{"compound": "perovskite SrHfO3 with 1 Mg_Hf and 1 W_Hf substitutions in 8 formula units", "system": "stress-free P-1 structure, most stable ordering found, pseudocubic frame with a ≤ b ≤ c", "method": "PBEsol on r2SCAN+rVV10 geometries", "remark": "this method missed its lab check", "optical permittivity along a": 4.53, "optical permittivity along b": 4.55, "optical permittivity along c": 4.51}
{"compound": "rs-SrO (16-f.u. supercell, 2 Sr replaced with Mg)", "system": "stress-free SQS, one configuration, sp. gr. Cm, pseudocubic c ≥ b ≥ a", "method": "PBEsol on r2SCAN+rVV10 geometries", "remark": "this method missed its lab check", "optical permittivity along a": 3.86, "optical permittivity along b": 3.85, "optical permittivity along c": 3.85}
{"compound": "rutile TiO2 with 2 La for Ti and 2 interstitial Li in 8 formula units", "system": "lowest arrangement found, stress-free, space group P1, the ideal rutile cell's axes a ≤ b", "method": "PBEsol", "remark": "the same calculation in PBEsol on the r2SCAN+rVV10 structure missed its lab check; the rutile cell is partly reconstructed", "optical permittivity along a": 4.92, "optical permittivity along b": 4.80, "optical permittivity along c": 5.08}
{"compound": "perovskite SrZrO3 with 1 In_Zr and 1 Ta_Zr substitutions in 8 formula units", "system": "stress-free P-1 structure, most stable ordering found, pseudocubic frame with a ≤ b ≤ c", "method": "LDA", "remark": "the same calculation in PBEsol on the r2SCAN+rVV10 structure missed its lab check", "optical permittivity along a": 4.62, "optical permittivity along b": 4.65, "optical permittivity along c": 4.66}
{"compound": "rutile TiO2 with 1 Y for Ti and 1 P for Ti in 16 formula units", "system": "lowest arrangement found, stress-free, space group P1, the ideal rutile cell's axes a ≤ b", "method": "LDA", "remark": "the same calculation in PBEsol on the r2SCAN+rVV10 structure missed its lab check; the rutile cell can't hold a distortion that may lower it", "optical permittivity along a": 6.40, "optical permittivity along b": 6.45, "optical permittivity along c": 7.62}
{"compound": "perovskite phase of LaLuO3", "system": "epitaxial (111) film, +2% in-plane biaxial strain, P21/c symmetry, axes a_pc ≤ b_pc ≤ c_pc", "method": "PBEsol on r2SCAN+rVV10 geometries", "remark": "this method missed its lab check", "optical permittivity along a": 4.69, "optical permittivity along b": 4.69, "optical permittivity along c": 4.51}